β-Si₃N₄(0001) surface with 6.0 NH₂ and 6.0 NH groups per nm², I atom (in H2ISi; bonded to Si) of the adsorbed product of the step N-H* + SiH2I2 → N-SiH2I* + HI, coverage 0.67 per nm²; r2SCAN ΔSCF on r2SCAN+rVV10 geometries (remark: its lab check passed, but had no case like this; the product may have lower forms); I 3d5/2 binding energy (referenced to the vacuum level of the adsorbate-free surface, calibrated to one measured line): 624.49 eV
clean Si(100)-p(2×2) surface with asymmetric dimers, I atom (in I3Ti; bonded to Ti) of reacted TiI4 (split into I3Ti (on Si) and I (on Si)), coverage 0.85 per nm²; HSE06 ΔSCF on r2SCAN+rVV10 geometries (remark: its lab check passed, but had no case like this; other products may be lower; less sure, as electrons probably drifted into a level that the hole pulls down); I 3d5/2 binding energy (referenced to the vacuum level of the adsorbate-free surface, calibrated to one measured line): 624.63 eV
bare Ru(0001), I atom (in I3Ti; bonded to Ti, and to 3 Ru of the surface; one of 3 alike) of reacted TiI4 (split into I3Ti (on Ru) and I (on Ru)), coverage 0.99 per nm²; r2SCAN ΔSCF on r2SCAN+rVV10 geometries (remark: its lab check passed, but had no case like this; other products may be lower); I 3d5/2 core-level binding energy (CLBE, Fermi-level reference, aligned to one measured peak): 620.30 eV
non-crystalline Al₂O₃ carrying 7.2 OH per nm² of surface, I atom (bonded to Si) of intact adsorbed SiI4, coverage 0.90 per nm²; r2SCAN ΔSCF on r2SCAN+rVV10 geometries (remark: its lab check passed, but had no case like this; one small patch, and a learned potential made the glass; the surface is metastable, as it has a lower form; at best metastable, as a reacted form is lower); I 3d5/2 binding energy (referenced to the vacuum level of the adsorbate-free surface, calibrated to one measured line): 623.48 eV